Formula & Symmetry & Case & Method & Remark & Result \\
\hline
CdAlGaTe4 & I-4 & - & MS2 & - & directionally averaged hole effective mass (harmonic mean) 0.319 m_0; energy of mixing ΔE$_{mix}$ (reference states: CdAl$_2$Te$_4$ and CdGa$_2$Te$_4$, both in space group I-4) 1.983 meV/atom \\
CdZn$_4$S$_5$ & R3m & - & DFT-PBEsol & - & directionally averaged hole effective mass (harmonic mean) 0.480 m_0; G$_{VRH}$ 29.56 GPa; Young's modulus E in the Hill approximation 78.26 GPa; second-order elastic constant C$_{11}$ 119.0 GPa; second-order elastic constant C$_{12}$ 51.91 GPa \\
Na$_3$I$_2$Cl & C2/c & - & DFT-PBE & doubtful & directionally averaged hole effective mass (harmonic mean) 1.058 m_0 \\
In$_4$AlGaP$_4$As$_2$ & Cm & - & DFT-PBE & - & directionally averaged hole effective mass (harmonic mean) 0.096 m_0; energy of mixing ΔE$_{mix}$ (reference states: In$_2$GaP$_2$As and In$_2$AlP$_2$As, both in space group Cm) -2.580 meV/atom \\
Hf$_4$ZrSe$_{10}$ & C2/m & - & r2SCAN+rVV10 & - & directionally averaged hole effective mass (harmonic mean) 0.542 m_0 \\
In5PAs4 & R3m & - & DFT-r2SCAN & doubtful: the gap is so narrow that the bands may be inverted & directionally averaged hole effective mass (harmonic mean) 0.049 m_0 \\
Zn3Tl3AlGa2O12 & Cm & - & RPBE+U & doubtful & directionally averaged hole effective mass (harmonic mean) 2.915 m_0 \\
Li$_2$AlGaO$_4$ & C222$_1$ & - & DFT-PBEsol & - & directionally averaged hole effective mass (harmonic mean) 2.671 m_0; energy of mixing ΔE$_{mix}$ (reference states: LiAlO$_2$ and LiGaO$_2$, both in space group P41212) 4.181 meV/atom \\
ZnCdHg$_2$S$_4$ & P-42m & - & DFT-PBEsol & - & directionally averaged hole effective mass (harmonic mean) 0.178 m_0; G$_{VRH}$ 15.74 GPa; Young's modulus E in the Hill approximation 43.71 GPa; maximum zone-centre vibrational frequency of the computational cell 299.3 cm⁻¹; energy of mixing ΔE$_{mix}$ (reference states: CdHg$_3$S$_4$ and Zn$_3$CdS$_4$, both in space group P-43m) 4.852 meV/atom; Poisson's ratio from the Hill-averaged bulk and shear moduli 0.388 \\
SbI$_3$Cl$_3$F$_5$ & P1 & - & DFT (LDA) & - & directionally averaged hole effective mass (harmonic mean) 4.473 m_0 \\
Ge$_4$SeS$_3$ & Pm & - & rev-vdW-DF2 & - & directionally averaged hole effective mass (harmonic mean) 0.471 m_0; energy of mixing ΔE$_{mix}$ (reference states: GeSe and GeS, both in space group Pnma) 5.118 meV/atom \\
YSc3HfZrO10 & Cm & - & DFT-r2SCAN & - & directionally averaged hole effective mass (harmonic mean) 1.765 m_0; energy of mixing ΔE$_{mix}$ (reference states: Y$_4$HfZrO$_{10}$ and Sc$_4$HfZrO$_{10}$, both in space group Amm2) 15.46 meV/atom \\
Hf$_2$GeSiO$_8$ & I-4 & - & DFT-PBEsol & doubtful & directionally averaged hole effective mass (harmonic mean) 1.415 m_0 \\
Zr$_2$SSe$_3$ & Cm & freestanding sheet, 1-layer-thick film & revTPSS & - & directionally averaged hole effective mass (harmonic mean) 0.195 m_0 \\
zinc-blende MgTe & - & - & GLLB-SC & - & directionally averaged hole effective mass (harmonic mean) 0.503 m_0 \\
Cs4SnGeCl12 & R-3m & - & DFT-r2SCAN & doubtful & directionally averaged hole effective mass (harmonic mean) 2.545 m_0 \\